DFT results

r²SCAN+rVV10 run on Ni3Si (I4/mmm), (100) surface, 7.0 Å film finished: density of states within about 0.2 eV of the Fermi level = 1.028 states/eV per atom
BEEF-vdW run on Cu₄CaP₂ (R3̄m, #166), Pb_Cu (6-fold site), 1 in 16 (remark: doubtful: it includes the strain energy of another functional's geometry) finished: substitution energy = 2.59 eV
r2SCAN run on PdIr₄Y₅ (P4/mmm, #123), Ir_Pd×, 40-atom cell finished: density of states within about 0.4 eV of the Fermi level = 0.445 states/eV per atom
r2SCAN run on RhMgF₆ (R3̄, #148), Bi_Rh, 1 in 4 finished: largest spin moment on one atom = 0.630 μB
PBEsol run on CoMn(101̄0) surface (P3̄m1, #164), 8.5 Å film (remark: doubtful) finished: work function = 4.75 eV
optB88-vdW run on SnSi4C2Ge3 (Cm) finished: density of states within about 0.4 eV of the Fermi level = 0.155 states/eV per atom
HSE06 run on AlPt₂Mg(110) surface (P4/mmm, #123), 6.1 Å film finished: density of states within about 0.2 eV of the Fermi level = 0.357 states/eV per atom
HISS run on Ni₆Ti₇(101̄1) surface (R3̄m, #166), 12.3 Å film finished: theoretical band gap = 0.00 eV